Al2CuAgO4 (space group P-6m2) by PBEsol => mean electron mass 0.70 electron masses